Simulation summary

DFT-HSE06 run on Ba3Hf5O13 in Pmma finished: theoretical band gap E_g = 5.0 eV
DFT-r2SCAN run on CsTa3Se6 in P-62m finished: theoretical band gap E_g = 0.0 eV
DFT-HSE06 run on Na3SbTe3 in P2_13 finished: theoretical band gap E_g = 2.1 eV
DFT-r2SCAN run on RhB in P63/mmc finished: theoretical band gap E_g = 0.0 eV
DFT-r2SCAN run on HoAgTi2O6 in Pm (remark: 4f levels left out) finished: theoretical band gap E_g = 1.7 eV
r2SCAN+rVV10 run on CdAlBS4 in I-4 finished: theoretical band gap E_g = 3.4 eV
r2SCANh run on RuN in F-43m, ISPIN = 1 finished: theoretical band gap E_g = 0.0 eV
DFT-HSE06 run on Zn31SnTe32 in P-43m finished: theoretical band gap E_g = 1.2 eV
DFT-HSE06 run on GdAg7CdSn3Te4Se8 in P1 finished: theoretical band gap E_g = 0.6 eV
DFT-PBEsol run on BaB3P5 in P-421m finished: theoretical band gap E_g = 0.0 eV
DFT-HSE06 run on K2Si2O5 in Pccn finished: theoretical band gap E_g = 6.3 eV
DFT-r2SCAN run on CoRuAl2 in P4/mmm finished: theoretical band gap E_g = 0.0 eV